According to r2SCAN, Ba8O27Ta9 [P4/mmm] has a B_0 of 199 GPa.
At the r2SCAN level, C2ReW [Imm2] shows a B_0 of 422 GPa.
At the r2SCAN+U level, Mn6NaO12P [I4_1/acd] shows a B_0 of 170 GPa.
According to r2SCAN, B18K5RbSi6 [Cm] has a B_0 of 99 GPa.
At the r2SCAN+rVV10 level, NdTe2Tl [R-3m] shows a B_0 of 34 GPa.
According to r2SCAN, Fe10MgO24V6 [C2/m] has a B_0 of 175 GPa.
According to r2SCAN+U, V6(PO4)4(OH)3F [P1] has a B_0 of 113 GPa.
At the r2SCAN+U level, orthorhombic CoO3Y shows a B_0 of 219 GPa.
According to r2SCAN, C5Co2CuTi5 [P4/mmm] has a B_0 of 221 GPa.
At the r2SCAN level, anti-K2NiF4-type Ca4OP2 shows a B_0 of 67 GPa.
At the r2SCAN level, Al7Cr4Nb [P4/mmm] shows a B_0 of 116 GPa.
According to r2SCAN, LaNb8O14 [Pbam] has a B_0 of 202 GPa.
At the r2SCAN level, CaCl2 [Pbcn] shows a B_0 of 32 GPa.
At the r2SCAN+U level, Cs8Cu6F18Re [Fm-3m] shows a B_0 of 7 GPa.
At the r2SCAN level, Ca2O6ReTi [P-1] shows a B_0 of 169 GPa.
According to r2SCAN+U, Li13Mn17O40 [P-1] has a B_0 of 125 GPa.
At the r2SCAN+U level, CuFeO2 [Pca2_1] shows a B_0 of 61 GPa. In experiments on CuFeO2 (delafossite, R-3m), the bulk modulus is 156 GPa (powder, 3rd-order Birch-Murnaghan fit, high-pressure XRD).
At the r2SCAN+U+rVV10 level, Cu3FeO9Rh4 [P-6m2] shows a B_0 of 199 GPa.
At the r2SCAN+U level, Al3CrO6 [P-31c] shows a B_0 of 245 GPa.
According to r2SCAN+rVV10, AlN [F-43m] has a B_0 of 212 GPa. When AlN (wurtzite, P63mc) is measured, the bulk modulus is 209 GPa (ultrasonics).
According to r2SCAN, NaFeS2 [I-42d] has a B_0 of 38 GPa.
At the r2SCAN level, AsC5Cr2Ti4 [P6_3/mmc] shows a B_0 of 211 GPa.
According to r2SCAN+U, tetragonal CuFe2O4 [I41/amd] has a B_0 of 172 GPa.
According to PBEsol, Fe2Ga3LiRh4Ti2 [P-3m1] has a B_0 of 200 GPa.
At the r2SCAN level, AlFeMo2Na2O10 [P-6m2] shows a B_0 of 73 GPa.
At the r2SCAN+U level, Cu5MnO13Sc6 [P-6m2] shows a B_0 of 156 GPa.
According to r2SCAN, AlGa2Rh5V2 [R-3m] has a B_0 of 208 GPa.
At the r2SCAN level, B2PaPt3 [Cmmm] shows a B_0 of 223 GPa.
At the r2SCAN level, Al4B14Ni3Tc7V7 [Amm2] shows a B_0 of 265 GPa.
At the r2SCAN level, spinel Ni3S4 shows a B_0 of 102 GPa.
According to r2SCAN, CrTc2W [Fm-3m] has a B_0 of 269 GPa.
According to r2SCAN, Cs2NiO3 [Cmcm] has a B_0 of 31 GPa.